1. trigonal AlPd$_{3}$Sc$_{2}$ [No. 164]: GGA-PBEsol volume 16.3 Å³ per atom
2. monoclinic GaBaLiP$_{2}$ [No. 12], (1 0 0) surface plane, 16.2 Å thick film: HSE12 computed smallest direct gap 1.420 eV
3. tetragonal Be$_{2}$CaN$_{2}$ [No. 140], (1 0 0) surface plane, 8.3 Å thick film: PET-OMat-S+D3(BJ) (machine-learned potential) surface energy 2.88 J/m²
4. SrAu2SiSe4 [I222], (010) surface, 7.7 Å film: HSE surface energy 0.33 J/m²
5. tetragonal ordered Mg$_{0.5}$Zn$_{0.5}$O [No. 141], (0 0 1) surface plane, 10.6 Å thick film: PBEsol+D3(BJ) electron affinity 3.10 eV
6. monoclinic Cu$_{3}$CaSr$_{2}$O$_{6}$ [No. 12]: rev-vdW-DF2 density of states within about 0.4 eV of the Fermi level 0.204 states/eV per atom
7. cubic AlMnCrTi [No. 216], (1 1 0) surface plane, 8.4 Å thick film: rMS-RPBEl (remark: doubtful) density of states within about 0.2 eV of the Fermi level 0.740 states/eV per atom, spin polarisation near the Fermi level -38.80 %, largest spin moment on one atom 3.450 μB
8. rhombohedral Nb$_{2}$CSb [No. 166]: PET-MAD-S 1.6 (machine-learned potential) (remark: without LO-TO splitting) highest zone-center phonon frequency 576 cm⁻¹
9. orthorhombic WTaSe$_{4}$ [No. 51]: MS-B86bl density of states within about 0.4 eV of the Fermi level 0.459 states/eV per atom
10. triclinic AlIn$_{5}$As$_{2}$Sb$_{4}$ [No. 1], substitutional tellurium on the antimony site (Te$_\text{Sb}$) (site 2 of 4), 1 out of 12: HSE (remark: doubtful: it includes the strain energy of another functional's geometry) substitution energy 0.23 eV
11. Au4Cu4Sn [I4/m], (001) surface, 4.3 Å film: vdW-DF2 (remark: doubtful) work function 5.15 eV
12. orthorhombic Ga [No. 63], (1 1 0) surface plane, 10.5 Å thick film: SCAN density of states within about 0.4 eV of the Fermi level 0.382 states/eV per atom
13. rhombohedral Zn$_{3}$Hg$_{2}$Se$_{4}$Te [No. 160]: LDA (remark: doubtful: it includes the strain energy of another functional's geometry) formation energy -0.37 eV per atom
14. hexagonal GaHf$_{4}$GeC$_{2}$ [No. 187], (11-20) surface plane, 4.9 Å thick film: HSE work function 3.38 eV
15. YZr2N3 [I4/mmm], C substituting for N (next to 1 Y and 5 Zr), 1 in 15: r²SCAN lattice constant a 3.317 Å, lattice constant c 14.05 Å, mean distance from the doped site to its 6 nearest neighbours 2.318 Å, change in volume per atom 0.645 %
16. chalcopyrite AgAlS2 [I-42d], Ti substituting for Al, 1 in 8: MACE-MPA-0+D3(BJ) (machine-learned potential) substitution energy -0.05 eV
17. monoclinic PtLaGe$_{3}$ [No. 10], (1 0 0) surface plane, 4.2 Å thick film: rev-vdW-DF2 (remark: doubtful: it includes the strain energy of another functional's geometry) surface energy 1.09 J/m²
18. cubic AlIrRuTi [No. 216]: GGA-PBEsol formation energy -0.97 eV per atom
19. tetragonal W$_{3}$V$_{2}$Ta [No. 123], substitutional molybdenum on the tungsten site (Mo$_\text{W}$) (next to 8 V and 6 W), 1 out of 12: PET-MAD-S 1.6 (machine-learned potential) substitution energy 0.03 eV
20. D024 TiPt3 [P63/mmc], Ca substituting for Pt (site 2 of 2), 1 in 24: r²SCAN lattice constant a 5.579 Å, lattice constant c 9.124 Å, mean distance from the doped site to its 12 nearest neighbours 2.843 Å, change in volume per atom 1.700 %
21. hexagonal Ga$_{3}$Pd$_{2}$Ca$_{3}$Ge [No. 189], (10-10) surface plane, 12.6 Å thick film: LDA (remark: doubtful: it includes the strain energy of another functional's geometry) surface energy 1.20 J/m²
22. Ba2Pd4GaSb3 [P-4m2], neutral Ga-on-Pd antisite (site 2 of 3), 30-atom cell, from the pure elements: PET-OMat-S (machine-learned potential) formation energy 0.50 eV
23. monoclinic Sn$_{4}$Cu$_{2}$Ni [No. 12], (0 1 0) surface plane, 6.2 Å thick film: GGA-PBEsol work function 4.45 eV
24. Co$_{2}$N, (100)-cut slab, around 8 angstroms thick, outermost cobalt swapped out for copper: HSE work function 3.91 eV